| Crystal | Symmetry | System | Theory | Computed energy band gap [eV] |
|---|---|---|---|---|
| TaVMoO8 | Cm, monoclinic | uniaxially strained by +2% along [001] | DFT-PBEsol | 1.1 |
| In4Al2P3Sb3 | P3m1, trigonal | - | PBE0 | 0.9 |